According to r2SCAN meta-GGA, the point defect Al_{Ge}[0] (site 1 of 2) in La2AuAl6Ge4 (R-3m, #166) (52-atom cell, μi = μi(pure element)) has a formation enthalpy of 0.96 eV.
According to OFR2, the point defect Fe_{Co} in MgLa4Co (F-43m, #216) (1/4 substitution) has an average DOS within approximately ±0.4 eV of the Fermi level of 1.151 states/eV per atom.